Simulation summary

## Zn3Cu2AuHf3 in P31m, trigonal, neutral missing Zn atom, 27-atom host supercell
DFT-r2SCAN results
mean outward relaxation of the nearest neighbours around the defect: -0.047 Å
largest host-atom relaxation distance: 0.231 Å

## Ga8PdMg2 in P4/mmm, tetragonal, neutral missing Ga atom (site 2 of 3), 33-atom host supercell
DFT-r2SCAN results
mean outward relaxation of the nearest neighbours around the defect: -0.045 Å
largest host-atom relaxation distance: 0.529 Å

## MnS2 in Pm, monoclinic, neutral missing S atom (site 2 of 4), 24-atom host supercell
rVV10 results
remark: doubtful: the cells may differ in a second way, such as a distortion that only some of them made, so their differences needn't come from the stated change
mean outward relaxation of the nearest neighbours around the defect: 0.381 Å
largest host-atom relaxation distance: 0.455 Å

## Cu6AgNi in Pm, monoclinic, neutral missing Ag atom, 32-atom host supercell
DFT-r2SCAN results
mean outward relaxation of the nearest neighbours around the defect: -0.062 Å
largest host-atom relaxation distance: 0.130 Å

## Ga8TeSe5S2 in P3m1, neutral S-on-Ga antisite (site 7 of 8), 48-atom cell
r2SCAN+D3(BJ) results
mean outward relaxation of the nearest neighbours around the defect: 0.194 Å
largest host-atom relaxation distance: 0.469 Å

## W3TaS7Te in P1, triclinic, neutral missing S atom (site 5 of 7), 24-atom host supercell
r2SCAN+D3(BJ) results
mean outward relaxation of the nearest neighbours around the defect: -0.037 Å
largest host-atom relaxation distance: 0.050 Å

## Y3Ca5S8 in R-3m, rhombohedral, neutral missing Ca atom (site 2 of 3), 32-atom host supercell
DFT-r2SCAN results
mean outward relaxation of the nearest neighbours around the defect: 0.039 Å
largest host-atom relaxation distance: 0.063 Å

## CuBa4NaC2O10 in I-42m, tetragonal, neutral missing C atom, 36-atom host supercell
DFT-HSE06 results
mean outward relaxation of the nearest neighbours around the defect: -0.507 Å
largest host-atom relaxation distance: 1.388 Å